Calculated properties

vacuum-separated Hf0.5Zr0.5O2 (101) slab containing 6 cation planes and constructed from the tetragonal structure (space group P42/nmc), indexed on a 3.6 × 3.6 × 5.2 Å cell, Hf and Zr in alternate planes, with 2 H2O taken up on each face, doped with 2 Gd for Hf and 1 O vacancy per 45 Å² cell, dopants in the second cation layer at the face with the higher vacuum level before doping | one-shot HSE06 on r2SCAN+rVV10 orbitals and geometries (remark: not checked against measurements; includes a lasting rearrangement of the host; includes a move of the O vacancy to the surface) | dopant solution energy (bixbyite Gd2O3 consumed, monoclinic HfO2 formed) -0.432 eV per Gd
Si2CN4 [Aea2, #41], Ag on the C site (Ag_C) | r2SCAN with HSE06 band edges (remark: a further charge may be stable) | highest thermodynamically stable charge state 1 e | lower limit of the stable charge states -3 e
clean (-111) surface of monoclinic HfO2, one impact of a neutral 50 eV Ar atom, off-normal angle 30°, line of incidence missing O at 1.0 Å below the top by 1.97 Å and Hf at 1.5 Å below the top by 0.48 Å, substrate at 0 K | r2SCAN molecular dynamics (remark: one trajectory, not a mean) | residual kinetic energy of the retained atoms when the run ends at 390 fs 6.57 eV | ΔPE at the last time step (390 fs) 9.16 eV | energy dissipated by the damping representing the surrounding solid by the end of the 390 fs run 7.68 eV
AlAs [F-43m, #216], Cu in an interstitial site at the As core of the perfect 60° dislocation, Burgers vector 1/2⟨110⟩, line along ⟨110⟩, glide plane (111), core structure: glide set, with a 5/7 ring and a single period, one defect per 16.1 Å of line | r2SCAN (remark: this method missed its lab check in Si; includes the potential of a charged line, which depends on the cell) | binding energy to the dislocation (positive = attractive) at a Fermi level 0.41 eV above the VBM 1.26 eV | binding energy to the dislocation (positive = attractive) at a Fermi level 1.35 eV above the VBM 1.31 eV
aqueous scission of the titanium–oxygen bond in Ti(OH)F2-OTi(OH)3 (a molecular model for TiO2) by HF in the presence of H3O⁺, explicit solvation by 3 further H2O, 1 mol/L etchant with its constituents already together, a pathway other than the lowest identified, initiated by coordination of the new group to the metal | LC-ωPBE-D3(BJ)/SMD//B3LYP-D4 (remark: this method missed its lab check; the metal has fewer neighbors than in many solids, so may react far more easily than its film; the metal may hold too few waters; ωB97M-V's barriers on metals are below measured ones; forms with a further bridge, which can be much lower, were left out) | activation free energy at 25 °C (largest rise from the reactants or any earlier minimum) 60.2 kJ mol⁻¹
4H-SiC [P6_3mc, #186], vanadium on the Si site complexed with a Si vacancy, Si(h) and Si(k) sites, total magnetization 2 μ_B (q = -1) and 1 μ_B (q = -2) | DD-r2SCAN (remark: the spin is unsure; a lower electronic state was found; from an extrapolated curve; such barriers missed their lab check, and real ones can be far lower) | classical barrier to electron trapping by the defect in charge state -1, from configuration-coordinate curves 0.17 eV
homogeneous gas reaction in which MoI4 oxidatively adds CH4 to afford MoH(CH3)I4 | transition-state theory with Eckart tunneling on PBE0-D3(BJ)//ωB97X-D3(BJ) (remark: the same calculation in ωB97M-V missed its lab check on rates; needs a change of spin, so may be far slower; may be far slower at low pressure; a path in another spin may be far faster) | log10 of the high-pressure-limit rate constant (cm³ molecule⁻¹ s⁻¹) for the singlet pathway at 100 °C -41.1 | log10 of the high-pressure-limit rate constant (cm³ molecule⁻¹ s⁻¹) for the singlet pathway at 200 °C -35.1 | log10 of the high-pressure-limit rate constant (cm³ molecule⁻¹ s⁻¹) for the singlet pathway at 300 °C -31.1 | log10 of the high-pressure-limit rate constant (cm³ molecule⁻¹ s⁻¹) for the singlet pathway at 400 °C -28.3
zinc-blende InP [F-43m], S on P's site next to a vacancy of In, charge -2, atom: S with 3 In at 2.55 Å, part of the defect | HSE06 ΔSCF on r2SCAN geometries (remark: such values missed their lab check, which had only other elements; one k-point can split like atoms by about 0.3 eV) | S 2p XPS chemical shift vs. S on the P site (q = +1) -1.27 eV
amorphous Al2O3 surface with F at an areal density of 7.2 atoms/nm², surface Al atom (bonded to 2 F and 2 O, and to N of the adsorbate; 0.8 Å below the adsorbate-free surface's top heavy atom) beside intact adsorbed SiMe2(NMe2)2, adsorption density 0.90 nm⁻² | r2SCAN ΔSCF on r2SCAN+rVV10 geometries (remark: its lab check passed, but had no case like this; one small patch, and a learned potential made the glass; the surface is metastable, as it has a lower form) | Al 2p3/2 binding energy shift relative to the substrate peak 0.06 eV | initial-state term of ΔE_B(Al 2p3/2) relative to the substrate line -0.17 eV | final-state relaxation term in BE(Al 2p3/2) − BE(substrate Al 2p3/2) 0.23 eV
transition state for diffusion of F into the Al-terminated θ-CuAl2(001) surface, the weakest-bound atom of a 9.6 F atoms/nm² adlayer (7 per cell), others kept on the surface, between its most stable site within 2.15 Å below the surface and that 2.15–5 Å deep | rev-vdW-DF2 (remark: the layer reconstructs the surface, and other reconstructions may be lower; a whole plane shifted sideways, so it may depend on the slab's size; the saddle leads to a state with a displaced host atom) | F local-mode frequency, lower of two normal to the migration path, host frozen 176 cm⁻¹ | F vib. freq. (fixed host, higher of 2 modes ⊥ to path) 355 cm⁻¹
Cl diffusion along the (10-11)[1-210] symmetric tilt grain boundary in hcp Ru | r2SCAN (remark: this method missed its lab check) | diffusion activation energy along [1-210], including any defect formation 2.53 eV | diffusion activation energy along [10-1-2], including any defect formation 3.72 eV | change in diffusion activation energy from bulk to boundary (direction of lowest activation energy) -1.48 eV | ΔQ + E_seg for the direction of lowest activation energy, with ΔQ = Q_gb − Q_bulk -2.17 eV
monolayer α-In2Se3-type Al2S2Se whose planes run S, Al, Se, Al, S from the bottom, relaxed starting from the polar arrangement, bottom metal 4-fold, top metal 6-fold coordinated | LDA (remark: not checked against measurements; another form is lower than the polar one) | absolute VBM position (referenced to the vacuum above) -6.775 eV | conduction-band minimum (CBM) measured from the upper-surface vacuum level -5.486 eV
bilayer of GaSe-type Ga2SSe (Se-Ga-Ga-S from the bottom) on HfS2 midway between AbC AbbA and AbC BccB stacking, stacking sequence read from the bottom up, capital letters denote anions, lattice-matched by strain | rev-vdW-DF2 (remark: not checked against measurements) | electrostatic potential of the top vacuum region relative to the bottom one -191.0 mV
Ga2O3 in the amorphous state, reaction Ga-O + HF → Ga-F + H-O of one molecule with one Ga-O bond, attack at the Ga of one GaO5 unit, 1.84 Å bond taken as typical, leaving O shared by 3 Ga at 99° and 129° to this bond | r2SCAN+rVV10 (remark: this method missed its lab check on reaction energies; a learned potential made the glass; other bonds change too; the search is unsure in glasses with a metal; the attacked bond doesn't fully break) | energy change on reaction, starting from the free gas and the gas-free glass (negative when favoured) -0.63 eV
amorphous indium gallium zinc oxide with an atomic ratio of In:Ga:Zn = 1:4:1, O atom (bonded to 1 In, 1 Ga and 1 Zn at 1.78 to 2.09 Å), quenched structure 5, no defects | r2SCAN (remark: such values missed their lab check; a learned potential made the glass) | ¹⁷O quadrupole coupling constant (C_Q) -4.52 MHz | electric field gradient asymmetry parameter 0.48
amorphous GaZnO_x (Ga/Zn = 2/1), O atom (neighbours Ga at 1.86 Å (which has 4 O), Zn at 1.91 Å (4 O), Zn at 1.91 Å (4 O); 2.39 Å from the defect) at an O vacancy holding one H (charge +1; as H on metal; the missing O was bonded to 2 Ga and 2 Zn; nearest metals Zn at 1.9 Å, Ga at 1.9 Å, Zn at 2.4 Å, Ga at 2.4 Å and Zn at 3.4 Å) | LAK ΔSCF on r2SCAN geometries (remark: not checked against measurements; a learned potential made the glass; without the cell's charged background, about 0.2 eV higher per unit of positive charge) | core-electron binding energy shift ΔCEBE of O 1s from the O mean in the defect-free film -0.36 eV
short-circuited TiN(111)/Hf0.5Zr0.5O2(001)/TiN(111) capacitor with a polar Pca2_1 film and Ti-terminated electrodes, 8 cation planes thick, ordered alloy, rock-salt TiN strained to fit the film, abrupt single-domain model, polarization counted from cubic fluorite, with Nb in place of all the outermost cations and 1/2 O added for each outermost cation at its top interface, polarized away from the top interface, at the interface that the polarization points away from | r2SCAN+rVV10 (remark: not checked against measurements; the film became distorted at an interface; the film reconstructed here) | areal density of O(film)–Ti(electrode) contacts 34.1 per nm² | shortest contact distance between film O and electrode Ti atoms 2.01 Å | ⟨d⟩ of O(film)–Ti(electrode) contacts 2.12 Å | areal density of Nb(film)–Ti(electrode) contacts 22.7 per nm² | shortest contact distance between film Nb and electrode Ti atoms 2.71 Å | ⟨d⟩ of Nb(film)–Ti(electrode) contacts 3.14 Å
gaseous Zr(NCO)(OMe)3, name: (isocyanato)trimethoxozirconium | G0W0@ωB97X-D3(BJ)//ωB97X-D3(BJ) (remark: not checked against measurements) | electron binding energy of occupied level 13, numbered downward from the highest with degenerate levels taken together 30.2 eV | electron binding energy of occupied level 14, numbered downward from the highest with degenerate levels taken together 32.9 eV | electron binding energy of occupied level 15, numbered downward from the highest with degenerate levels taken together 37.7 eV
LiF (100), ligand transfer F* + Zn(acac)2 → acac* + ZnF(acac), which hands acac to a top Li atom (originally bonded to 5 F), lateral cell area of 1.18 nm² | RPBE//r2SCAN+rVV10 (remark: not checked against measurements; the ligand ends on another atom) | E_rxn, isolated reactants to isolated products 1.62 eV
amorphous Ru24W36N40, melt-quenched | PBEsol (remark: a learned potential made the glass) | density d 13.0 g/cm^3
reaction W((CH3)3CN)2(N(CH3)2)2(g) → W(s) + 2 CH3C(CH2)CH3(g) + 4 HCN(g) + 5 H2(g) | rev-vdW-DF2 (remark: this method missed its lab check, putting depositions too far uphill) | electronic energy change of the reaction, ΔE 9.33 eV | Gibbs free energy of reaction at 200 °C and 1 bar partial pressure of each gas 0.96 eV | Gibbs free energy of reaction at 300 °C and 1 bar partial pressure of each gas -0.47 eV | Gibbs free energy of reaction at 400 °C and 1 bar partial pressure of each gas -1.91 eV
substitutional C on an O site with added F near the amorphous Al2O3/amorphous InGaZnO4 interface, distance from interface 1 into the amorphous InGaZnO4: 1.2 Å | r2SCAN (remark: one site in one model; a nearby site is lower; a lower state of another sort isn't counted; includes a wider rearrangement of the stack; an unsure charge correction; its depth differs with its charge; not checked against measurements) | binding energy with respect to atomic F (positive = exothermic binding), q = +5 → +5 6.68 eV
amorphous InGaO_x (In/Ga = 1/2), Ga atom (with a share of the trapped electrons; neighbours O at 1.86, 1.91 and 2.28 Å; H at 1.79 Å; nearest metal Ga at 2.47 Å; 1.38 Å from the defect) at an O vacancy holding one H (charge -1; as H on metal; the missing O was bonded to 2 Ga; nearest metals Ga at 1.4 Å, Ga at 1.7 Å, Ga at 2.6 Å, In at 2.9 Å and In at 3.5 Å) | r2SCAN (remark: not checked against measurements; a learned potential made the glass; metals trap two of the electrons, and in HSE06 such forms are almost never as stable as charge +1; without the cell's charged background, about 0.2 eV higher per unit of positive charge; with the core hole its sign may differ) | Ga 1s XPS binding energy shift (initial-state approximation) referenced to the mean of all Ga sites in the defect-free film -0.04 eV | initial-state contribution to the Ga 1s binding energy shift, referenced to the same atom with no defect present 0.35 eV
amorphous GaZnO_x (Ga/Zn = 1/1), Ga atom (bonded to 4 O at 1.79 to 1.88 Å), quenched structure 6, no defects | r2SCAN (remark: such values missed their lab check; a learned potential made the glass) | nuclear quadrupole coupling constant C_Q of ⁷¹Ga -19.6 MHz | electric field gradient asymmetry parameter 0.70
AlSb [F-43m], interstitial Ar | HSE06 (remark: a lower state may be missing; this method missed its lab check) | stable dopant charge state q (the only one) 0.00 e
cluster of 5 Sb atoms on α-cristobalite SiO2(101) terminated by 2.4 OSi(CH3)3 and 2.4 OH groups per square nanometer, lowest total energy among the structures sampled, no cluster-surface reaction | rev-vdW-DF2 (remark: the same calculation in r2SCAN+rVV10 missed its lab check; an atom lies within the surface; may include a change of the surface itself; includes the cost of raising sunken adatoms to the surface) | reaction energy for cluster(N) → cluster(N−1) + isolated adatom, all adsorbed 1.60 eV
amorphous InZnO_x (In/Zn = 1/1), Zn atom (bonded to 4 O and 1 H; to 4 O without the defect; 1.74 Å from the defect) at an O vacancy holding one H (charge -1; as H on metal; the missing O was bonded to 1 In and 2 Zn; nearest metals Zn at 1.7 Å, Zn at 1.9 Å, In at 2.1 Å, Zn at 3.3 Å and Zn at 3.5 Å) | r2SCAN (remark: not checked against measurements; a learned potential made the glass; it may ionize in a larger cell; metals trap two of the electrons, and in HSE06 such forms are almost never as stable as charge +1; without the cell's charged background, about 0.2 eV higher per unit of positive charge; with the core hole its sign may differ) | Zn 1s XPS binding energy shift (initial-state approximation) referenced to the mean of all Zn sites in the defect-free film 0.58 eV | initial-state contribution to the Zn 1s binding energy shift, referenced to the same atom with no defect present 0.48 eV
the aqueous oxidation of the In-P bond of In(OH)2(H2O)-PH2 (a cluster model of InP) by H2O2, no further explicit waters, etchant at 1 mol/L, multistep oxidation | ωB97M-V/SMD//B3LYP-D4 (remark: this method missed its lab check; probably too high, as this functional overestimates saddles with a long O-O bond; includes the metal's uptake of water; the metal may hold too few waters) | third-transition-state Gibbs energy measured from the separated reactants, for formation of the P-O bond, breaking of the In-P and O-O bonds and transfer of H, 25 °C 129.6 kJ mol⁻¹
GaAs, As–Zn complex (As_Ga–Zn_Ga), global-minimum configuration found for each charge state | HSE06 | CTL (0/-1) referenced to the valence band edge, cell volume changed hydrostatically by -1.5% 1.094 eV | CTL (0/-1) referenced to the valence band edge, cell volume changed hydrostatically by +1.5% 1.042 eV | charge transition level ε(0/-1) relative to the VBM at -2% biaxial strain in the (001) plane, most favorable defect orientation 1.010 eV | charge transition level ε(0/-1) relative to the VBM at +2% biaxial strain in the (001) plane, most favorable defect orientation 0.878 eV | ε(0/-1) − E_VBM for the lowest-energy orientation under [110] uniaxial stress at -1% strain 1.006 eV | ε(0/-1) − E_VBM for the lowest-energy orientation under [110] uniaxial stress at +1% strain 1.011 eV
gaseous AlMe3(OH2), name: aquatrimethylaluminium | G0W0@ωB97X-D3(BJ)//ωB97X-D3(BJ) (remark: not checked against measurements) | electron binding energy of occupied level 2, numbered downward from the highest with degenerate levels taken together 11.9 eV | electron binding energy of occupied level 3, numbered downward from the highest with degenerate levels taken together 13.0 eV | electron binding energy of occupied level 4, numbered downward from the highest with degenerate levels taken together 13.4 eV | electron binding energy of occupied level 5, numbered downward from the highest with degenerate levels taken together 15.3 eV | electron binding energy of occupied level 6, numbered downward from the highest with degenerate levels taken together 17.5 eV | electron binding energy of occupied level 7, numbered downward from the highest with degenerate levels taken together 20.8 eV
Si2N2O [Cmc2_1, #36], C–C complex (C_N–C_N), global-minimum configuration found for each charge state | r2SCAN (remark: the supercell may bias an open shell's anisotropy; not checked against measurements) | lowest eigenvalue of the elastic dipole tensor in charge state 0 (positive for lattice expansion) 4.7 eV | intermediate eigenvalue of the elastic dipole tensor in charge state 0 (positive for lattice expansion) 6.6 eV | elastic dipole tensor, max. principal value (q = 0, > 0 for expansion) 12.1 eV
amorphous indium gallium zinc oxide with an atomic ratio of In:Ga:Zn = 1:2:1, O atom (bonded to 1 In and 2 Ga; 3.22 Å from the defect) at interstitial H (charge -1; as a hydroxyl; nearest metals Ga at 2.3 Å, Ga at 2.4 Å, In at 2.5 Å, Ga at 2.6 Å and In at 2.9 Å) | LAK on r2SCAN geometries (remark: such values missed their lab check; a learned potential made the glass; metals trap two of the electrons, and in HSE06 such forms are almost never as stable as charge +1; includes a lasting rearrangement of the glass) | ¹⁷O quadrupole coupling constant (C_Q) 5.53 MHz